Simulation summary

According to HSE06, a nearest-neighbor Si_C–F_i pair in 4H-carborundum has a pairing energy for Si_C⁺ + F_i⁺ + h⁺ → (Si_C–F_i)³⁺ (energy released on pairing) of 2.43 eV, a pairing energy for Si_C⁰ + F_i⁺ → (Si_C–F_i)⁺ (energy released on pairing) of 1.52 eV and a pairing energy for Si_C⁰ + F_i⁻ → (Si_C–F_i)⁻ (energy released on pairing) of 0.29 eV.